Y<sub>2</sub>AuZn (#123) | r2SCAN | plasma frequency 3.83 eV | rms Fermi velocity 4.73 ×10⁵ m/s | resistivity times mean free path 16.6 ×10⁻¹⁶ Ω m² | lowest plasma frequency 2.83 eV | highest plasma frequency 4.25 eV | resistivity times mean free path along best axis 13.6 ×10⁻¹⁶ Ω m²
Sr<sub>3</sub>Hg<sub>2</sub> (#127) | r2SCAN | plasma frequency 2.91 eV | rms Fermi velocity 3.89 ×10⁵ m/s | resistivity times mean free path 24.1 ×10⁻¹⁶ Ω m² | lowest plasma frequency 2.66 eV | highest plasma frequency 3.37 eV | resistivity times mean free path along best axis 18.3 ×10⁻¹⁶ Ω m²
CaAg2Zn9 (R-3m) | r2SCAN | plasma frequency 3.86 eV | rms Fermi velocity 6.30 ×10⁵ m/s | resistivity times mean free path 23.5 ×10⁻¹⁶ Ω m² | lowest plasma frequency 3.69 eV | highest plasma frequency 3.94 eV | resistivity times mean free path along best axis 22.3 ×10⁻¹⁶ Ω m²
Co<sub>6</sub>RhPt (#187) | r2SCAN | plasma frequency 5.56 eV | rms Fermi velocity 4.08 ×10⁵ m/s | resistivity times mean free path 8.72 ×10⁻¹⁶ Ω m² | lowest plasma frequency 5.40 eV | highest plasma frequency 5.86 eV | resistivity times mean free path along best axis 6.33 ×10⁻¹⁶ Ω m²
Sc<sub>2</sub>AlGe<sub>2</sub> (#127) | r2SCAN | plasma frequency 2.98 eV | rms Fermi velocity 4.05 ×10⁵ m/s | resistivity times mean free path 23.9 ×10⁻¹⁶ Ω m² | lowest plasma frequency 2.83 eV | highest plasma frequency 3.28 eV | resistivity times mean free path along best axis 20.0 ×10⁻¹⁶ Ω m²
ordered MgIn<sub>0.5</sub>Al<sub>0.5</sub> (#47) | r2SCAN | plasma frequency 8.74 eV | rms Fermi velocity 13.0 ×10⁵ m/s | resistivity times mean free path 8.74 ×10⁻¹⁶ Ω m² | lowest plasma frequency 8.58 eV | highest plasma frequency 8.83 eV | resistivity times mean free path along best axis 8.59 ×10⁻¹⁶ Ω m²
DyOsB<sub>4</sub> (#55) | r2SCAN | plasma frequency 2.98 eV | rms Fermi velocity 5.01 ×10⁵ m/s | resistivity times mean free path 29.7 ×10⁻¹⁶ Ω m² | lowest plasma frequency 2.67 eV | highest plasma frequency 3.13 eV | resistivity times mean free path along best axis 25.7 ×10⁻¹⁶ Ω m²
V6RuIr (Amm2) | r2SCAN | plasma frequency 4.70 eV | rms Fermi velocity 4.48 ×10⁵ m/s | resistivity times mean free path 10.9 ×10⁻¹⁶ Ω m² | lowest plasma frequency 4.39 eV | highest plasma frequency 4.97 eV | resistivity times mean free path along best axis 9.69 ×10⁻¹⁶ Ω m²